## hydroxylated α-cristobalite SiO2(101) with 4.9 single silanols per nm², etch step (*O)3SiF + HF(g) + NH3(g) → (*O)2SiF2 + *OH + NH3(g) (HF breaking the Si-O back bond, with NH3 as the proton's relay), 1.63 nm² slab cell
HSE06-D3(BJ)//r2SCAN+rVV10 results
remark: r2SCAN+rVV10 missed its lab check on barriers
energy barrier from the adsorbed state: 1.24 eV
ETS relative to the separated reactants: -0.35 eV
reverse activation energy from an intermediate: 0.34 eV